Computed values

α-cristobalite SiO2(101) with 4.9 single silanols per nm², O atom (in a molecule with no bond to the surface; bonded to C; accepting 2 H bonds from O) of intact adsorbed benzaldehyde, coverage 0.61 per nm² | r²SCAN+rVV10 | interatomic distance between bonded O and C atoms 1.23 Å | shortest H-bond length H···A (accepted from O) 1.71 Å | vertical offset Δz from the highest non-H atom of the pre-adsorption surface 1.3 Å
low-density amorphous InGaZnO4 (4.75 g/cm³), Zn atom (bonded to 4 O; 3.13 Å from the defect) at an O vacancy holding one H (charge +1; as H on metal; the missing O was bonded to 1 In, 1 Ga and 2 Zn; nearest metals Zn at 1.7 Å, Zn at 1.9 Å, Ga at 2.2 Å, In at 2.5 Å and Zn at 3.1 Å) | HSE06 on r²SCAN geometries (remark: such values missed their lab check; a learned potential made the glass) | electric quadrupole interaction constant C_Q(⁶⁷Zn) 32.4 MHz